First-principles data

Q: What does PET-OMAD-S (machine-learned potential) give for YSc2Pd3 [P4/mmm]?
A: The volume is 18 Å³ per atom.

Q: What does MACE-MPA-0 (machine-learned potential) give for V2GeO6 [C2/m]?
A: The volume is 11 Å³ per atom.